Computed values

formula	space group	system	functional	remark	result
Ca2Ir2Ga	C2/c	-	r2SCAN+rVV10	-	formation energy -0.60 eV per atom
LiNi4Cu7	P-1	(120) surface, no spin	RPBE	-	surface energy 1.27 J/m²
Sr3Al2O6	I4/mmm	-	r2SCAN (on a learned potential's structures, which DFT didn't relax again where its forces were small, with any size correction from that potential's own relaxations)	here with no correction for the supercell's size	migration barrier for interstitial H in all three directions 1.342 eV
Ga16SnGe7S8	I-4	-	r2SCANh	-	net magnetic moment 0.00 μB per atom
Cu3MnTe4	P-43m	-	r²SCAN	-	computed band gap 0.00 eV
IrO2	P42/mnm	(100) surface	r²SCAN	-	work function 6.15 eV
Sr2O(CN2)	R-3m	-	HSE	-	computed band gap 4.90 eV
SrPdCd4	Pmma	(012) surface	r²SCAN	-	work function 3.43 eV
Ta2P4O15	P21	-	an optimally tuned hybrid (PBE-based)	-	tuned share of exact exchange at short range 28.8 %; spread of the Wannier function that it's tuned on 1.11 Å²
K2CuP	Cmcm	-	r²SCAN	-	shear modulus 12 GPa; Young's modulus 32 GPa
Cs4CaI6	R-3c	-	r2SCAN+rVV10	-	volume 49.6 Å³ per atom
Na3Ag3W2O6F6(01-12) slab	R-3	-	r2SCAN+rVV10	perhaps lowered by a distortion	surface energy 0.62 J/m²